Q: What does r2SCAN molecular dynamics give for one impact of a neutral 50 eV Kr atom on fluorinated monoclinic HfO2(-111) at a coverage of 18.3 F nm⁻² (impinging along the normal, aimed 0.1 Å from the highest Hf, with the line 0.54 Å from an F atom 1.8 Å over the top and 0.10 Å from an Hf atom in the top level, surface at 0 K) (remark: not checked against measurements; one trajectory, not a mean)?
A: The broken-bond count in the slab among the atoms that remain, after relaxation is 4 and the number of bonds created between the surviving slab atoms after relaxation is 6.